DFT results

Q: What does HSE06 give for SrRuFeO$_{6}$ (P$\bar{3}$1c) ((0001) biaxial strain, ε = -3%) (remark: doubtful: two programs disagree under PBEsol)?
A: The energy relative to the unstrained cell is 20.32 meV/atom.

Q: What does MACE-MPA-0 (machine-learned potential) give for oP10-iron tetraboride (uniaxial [010] strain of +3%, laterally clamped)?
A: The energy relative to the unstrained cell is 13.24 meV/atom and the uniaxial stress, positive in tension is 19.33 GPa.

Task: estimate the PET-MAD-S 1.6 (machine-learned potential) result for zirconium disilicide (Cmcm) ((010) biaxial strain, ε = +2%).
Answer: energy relative to the unstrained cell 10.61 meV/atom and mean in-plane stress, positive in tension 4.840 GPa

Q: What does PBEsol give for Ta$_{2}$Nb$_{2}$SiC$_{2}$ (R3m) ((0001) plane strained biaxially by +2.4%, remaining dimensions unchanged) (remark: doubtful)?
A: The energy relative to the unstrained cell is 23.10 meV/atom.

Q: What does r2SCAN give for Ti$_{2}$NbMn$_{3}$ (P4/mmm) ([001] axis strained uniaxially by -0.75%)?
A: The energy relative to the unstrained cell is 0.800 meV/atom and the uniaxial stress, positive in tension is -2.398 GPa.

Task: estimate the r2SCAN result for Sb$_{4}$Te$_{3}$ (R$\bar{3}$m) (+1.8% shear, axes [11$\bar{2}$0] and [0001]).
Answer: energy relative to the unstrained cell 0.697 meV/atom and shear stress 0.368 GPa

Q: What does r2SCAN give for N-niobium pentoxide ((001) biaxial strain, ε = -1%)?
A: The energy relative to the unstrained cell is 3.582 meV/atom and the mean in-plane stress, positive in tension is -4.074 GPa.

Q: What does PET-OMAD-S (machine-learned potential) give for Y$_{5}$ScNi$_{2}$Zn$_{4}$ (C2/m) ((001) biaxial strain, ε = +1%)?
A: The energy relative to the unstrained cell is 1.544 meV/atom and the mean in-plane stress, positive in tension is 1.224 GPa.

Q: What does PET-OMat-S (machine-learned potential) give for WFe2Ni (P4/mmm) (-0.8% biaxial strain in the (001) plane)?
A: The energy relative to the unstrained cell is 1.405 meV/atom and the mean in-plane stress, positive in tension is -2.463 GPa.

Q: What does MACE-MPA-0 (machine-learned potential) give for Fe2TeSeS2 (Pm) (+2% biaxial strain in the (100) plane)?
A: The energy relative to the unstrained cell is 6.620 meV/atom and the mean in-plane stress, positive in tension is 3.190 GPa.

Q: What does r2SCAN give for Ba$_{6}$SSe$_{3}$Te$_{2}$ (C2/m) ((100) biaxial strain, ε = -2.4%)?
A: The energy relative to the unstrained cell is 14.58 meV/atom and the mean in-plane stress, positive in tension is -2.606 GPa.

Q: What does PBEsol give for HgZn$_{4}$S$_{2}$Se$_{3}$ (R3m) ((10$\bar{1}$0) biaxial strain, ε = -0.8%)?
A: The energy relative to the unstrained cell is 1.078 meV/atom and the mean in-plane stress, positive in tension is -0.888 GPa.